First-principles data

| Formula | Space group | Case | Functional | Average nearest-neighbor distance [Å] | Height difference between the highest and lowest nuclei in the film [Å] | Shortest interatomic distance [Å] |
|---|---|---|---|---|---|---|
| Sc2ZrPd3(110) slab | P4/mmm, #123 | 9.1 Å thick layer | DFT (r2SCAN) | 2.740 | 7.139 | 2.673 |
| Ba3LaAg4(110) slab | P4/mmm, #123 | 8.3 Å thick layer | DFT (r2SCAN) | 3.317 | 5.921 | 3.086 |
| Mg2Pd3Zn4 | C2/m | (100) surface, 8.3 Å film | DFT (r2SCAN) | 2.637 | 7.080 | 2.600 |
| NiCu4Al2(010) slab | Cm, #8 | 8.9 Å thick layer | DFT (r2SCAN) | 2.455 | 7.309 | 2.366 |